Simulation summary

zinc substituting for hafnium near the interface of amorphous HfO₂ on amorphous InGa₃Zn₂O₈ (1.7 Å from interface 1 in a-HfO₂, coordinated by 6 O) was studied in r2SCAN (remark: one site in one model; shallow levels aren't counted), where its preferred charge state for a Fermi level at the valence band top of amorphous InGa₃Zn₂O₈ equals 0.00 e and its defect charge state with the Fermi level at the conduction band edge of amorphous InGa₃Zn₂O₈ equals -2 e.